First-principles data

Calculations on Cl trapped at a vacancy of Al in NbAl3 (space group I4/mmm) (the lowest of the inequivalent Al sites, Cl next to 4 Nb and 8 Al) with DFT-r2SCAN yield a net Bader charge of chlorine of -0.93 e and a volume of the Cl atom's Bader basin of 17.8 Å³.
Calculations on a Cl atom (bonded to Sn; Cl-Sn 2.33 Å; one of 3 alike) of intact adsorbed SnCl4 on Si(100)-(2×1), with one OH and one H on each dimer, and every OH on the same side of the row (coverage 0.85 per nm²) with r²SCAN on r²SCAN+rVV10 geometries (remark: the surface is metastable, as it has a lower form; at best metastable, as a reacted form is lower; less sure, as electrons probably drifted into a level that the hole pulls down) yield a Bader charge of Cl with the core hole (hole charge included) of 0.11 e and an adsorbate's uptake of Bader electrons in response to core ionisation (overstates the charge transfer) of 0.32.
With r²SCAN on r²SCAN+rVV10 geometries, we obtain for a Cl atom (in Cl3H2NW; bonded to W; one of 3 alike) of the adsorbed product of the step O-WCl4* + NH3 → O-WCl3(NH2)* + HCl (earlier: WCl5 binds at O-H and loses Cl as HCl) on α-cristobalite SiO2(101) with 4.9 single silanols per nm² (coverage 0.61 per nm²) (remark: the product may have lower forms) a Bader effective charge of chlorine in the ground state of -0.52 e, a Bader charge of Cl with the core hole (hole charge included) of 0.10 e, an adsorbate's uptake of Bader electrons in response to core ionisation (overstates the charge transfer) of 0.19 and a full span of initial-state Cl 2p3/2 XPS shifts within the set of like atoms (highest − lowest) of 0.34 eV.
With DFT-r2SCAN, we obtain for interstitial Cl in IrSi (space group Pnma) (most stable site, Cl next to 1 Si and 3 Ir, host Si displaced off the lattice sites) a net Bader charge of chlorine of -0.64 e and a volume of the Cl atom's Bader basin of 14.2 Å³.
Calculations on a Cl atom (bonded to In of the surface) of reacted Si2Cl6 (split into Cl5Si2 (on P) and Cl (on In)) on clean InP(110) (areal coverage of 0.68 per square nanometer) with r²SCAN on r²SCAN+rVV10 geometries (remark: other products may be lower) yield a Bader effective charge of chlorine in the ground state of -0.64 e, a Bader charge of Cl with the core hole (hole charge included) of 0.05 e and an adsorbate's uptake of Bader electrons in response to core ionisation (overstates the charge transfer) of 0.25.
With r²SCAN on r²SCAN+rVV10 geometries, we obtain for a Cl atom (bonded to Si of the surface) of reacted WCl5 (split into Cl4W (on Ni and Si) and Cl (on Si)) on NiSi(010) (clean surface, Pnma indexing, b = shortest axis) (areal coverage of 0.89 per square nanometer) (remark: the thin slab distorts; the surface is metastable, as it has a lower form; other products may be lower) a Bader effective charge of chlorine in the ground state of -0.76 e, a Bader charge of Cl with the core hole (hole charge included) of -0.08 e and an adsorbate's uptake of Bader electrons in response to core ionisation (overstates the charge transfer) of 0.46.
With r²SCAN on r²SCAN+rVV10 geometries, we obtain for a Cl atom (in Cl3Ti; bonded to Ti, and to 2 Zr of the surface) of the adsorbed product of the step TiCl3* → TiCl2* + Cl* (earlier: TiCl4 dissociates at its bond to Cl) on bare monoclinic ZrO2(-111) (coverage 0.75 per nm²) (remark: the product may have lower forms) a Bader effective charge of chlorine in the ground state of -0.73 e, a Bader charge of Cl with the core hole (hole charge included) of -0.01 e and an adsorbate's uptake of Bader electrons in response to core ionisation (overstates the charge transfer) of 0.20.
Calculations on a Cl atom (in ClSi; bonded to Si) of reacted SiCl4 (split into ClSi (on Ta) and 3 × Cl (on Ta)) on bare Ta(110) (coverage 0.81 per nm²) with r²SCAN on r²SCAN+rVV10 geometries (remark: other products may be lower) yield a Bader effective charge of chlorine in the ground state of -0.76 e, a Bader charge of Cl with the core hole (hole charge included) of -0.08 e and an adsorbate's uptake of Bader electrons in response to core ionisation (overstates the charge transfer) of 0.84.
Calculations on a Cl atom (bonded to Si, and to Ti of the surface) of intact adsorbed Si2Cl6 on clean anatase TiO2(101) (areal coverage of 0.86 per square nanometer) with r²SCAN on r²SCAN+rVV10 geometries (remark: at best metastable, as a reacted form is lower) yield a Bader effective charge of chlorine in the ground state of -0.72 e, a Bader charge of Cl with the core hole (hole charge included) of -0.01 e and an adsorbate's uptake of Bader electrons in response to core ionisation (overstates the charge transfer) of 0.09.
With r²SCAN on r²SCAN+rVV10 geometries, we obtain for a Cl atom (bonded to Hf of the surface) of reacted SiMeCl3 (split into CH3Cl2Si (on O) and Cl (on Hf)) on amorphous HfO2 with 6.7 OH groups/nm² (areal coverage of 0.84 per square nanometer) (remark: one small patch, and a learned potential made the glass; other products may be lower) a Bader effective charge of chlorine in the ground state of -0.76 e, a Bader charge of Cl with the core hole (hole charge included) of 0.02 e and an adsorbate's uptake of Bader electrons in response to core ionisation (overstates the charge transfer) of 0.19.
Calculations on a Cl atom (in ClMoO2; bonded to Mo) of the adsorbed product of the step MoO2Cl2 → MoO2Cl* + Cl* on bare (111)-oriented nickel surface (areal coverage of 1.20 per square nanometer) with r²SCAN on r²SCAN+rVV10 geometries (remark: the product may have lower forms) yield a Bader effective charge of chlorine in the ground state of -0.52 e, a Bader charge of Cl with the core hole (hole charge included) of 0.03 e and an adsorbate's uptake of Bader electrons in response to core ionisation (overstates the charge transfer) of 0.77.
Calculations on a Cl atom (bonded to Al, and to Ga of the surface) of intact adsorbed AlMe2Cl on clean GaAs(110) (areal coverage of 0.74 per square nanometer) with r²SCAN on r²SCAN+rVV10 geometries yield a Bader effective charge of chlorine in the ground state of -0.77 e, a Bader charge of Cl with the core hole (hole charge included) of -0.05 e and an adsorbate's uptake of Bader electrons in response to core ionisation (overstates the charge transfer) of 0.24.
With r²SCAN on r²SCAN+rVV10 geometries, we obtain for a Cl atom (bonded to Ti of the surface; one of 3 alike) of reacted InCl3 (split into In (on Si) and 3 × Cl (on Ti)) on bare C54-phase TiSi2(001) (areal coverage of 0.64 per square nanometer) (remark: the thin slab distorts; the surface is metastable, as it has a lower form; other products may be lower) a Bader effective charge of chlorine in the ground state of -0.69 e, a Bader charge of Cl with the core hole (hole charge included) of -0.05 e, an adsorbate's uptake of Bader electrons in response to core ionisation (overstates the charge transfer) of 0.46 and a full span of initial-state Cl 2p3/2 XPS shifts within the set of like atoms (highest − lowest) of 0.05 eV.
Calculations on the bound Cl–vacancy pair, with the vacancy on the Si site, in tantalum disilicide (TaSi2) (space group P6222) (5 Ta and 7 Si around the chlorine atom) with DFT-r2SCAN yield a net Bader charge of chlorine of -0.78 e and a volume of the Cl atom's Bader basin of 15.5 Å³.
With r²SCAN on r²SCAN+rVV10 geometries, we obtain for a Cl atom (in Cl2MoO2; bonded to Mo; one of 2 alike) of reacted MoO2Cl2 (turned into Cl3MoO2 (with Cl from the slab, on Si)) on Si0.5Ge0.5(100)-(2×1), with one Cl on each dimer atom (coverage 0.82 per nm²) (remark: one random arrangement of the alloy; other products may be lower; less sure, as electrons probably drifted into a level that the hole pulls down) a Bader charge of Cl with the core hole (hole charge included) of 0.10 e and an adsorbate's uptake of Bader electrons in response to core ionisation (overstates the charge transfer) of 0.45.
Calculations on a single Cl atom inserted into amorphous Ta75Si25 (single cell, lowest-energy configuration, local environment Ta (2.35, 2.38, 2.38, 2.40, 2.47, 2.48 Å)) with DFT-r2SCAN (remark: a most stable site has a host atom moved to another place, and a lower one may have been missed; a learned potential made the glass) yield a Bader effective charge of Cl of -1.18 e, an approximate volume change per added Cl atom of 12.5 Å³ and a largest displacement of any host atom (here Si) of 1.95 Å.